compound	case	method	remark	result
GaN(10$\bar{1}$0):OH,H (one OH per top Ga, one H per top N) + 4.1 HF nm⁻²	reaction HF(g) → HF(surface, split or whole), in-plane supercell area: 0.99 nm2	rev-vdW-DF2//r2SCAN+rVV10	not checked against measurements; a rebuilt layer, which a real surface needn't reach	mean energy of reaction for building up this coverage from zero -1.11 eV; mean reaction energy between 2.0 nm⁻² and this coverage -1.24 eV
initially bare GaAs(110), after adsorbing 3.0 Cl per nm²	reaction HCl(g) → Cl(surface) + 1/2 H2(g), 1.35 nm² cell	rev-vdW-DF2//r2SCAN+rVV10	r2SCAN+rVV10 missed its lab check on metals; a rebuilt layer, which a real surface needn't reach	mean energy of reaction for building up this coverage from zero -1.00 eV
initially bare Ge(100), with buckled dimers (p(2×2)), after adsorbing 9.4 Cl per nm²	reaction Cl(g) → Cl(surface), 1.28 nm² cell	HSE06//r2SCAN+rVV10	r2SCAN+rVV10 missed its lab check on metals; a rebuilt layer, which a real surface needn't reach	mean energy of reaction for building up this coverage from zero -2.98 eV
initially clean Ru(10$\bar{1}$0) after adsorption of 8.7 N atoms per nm²	reaction NH3(g) → N(surface) + 3/2 H2(g), in-plane supercell area: 0.92 nm2	r2SCAN+rVV10	this method missed its lab check; r2SCAN+rVV10's magnetism here may be an artefact	mean energy of reaction for building up this coverage from zero 0.30 eV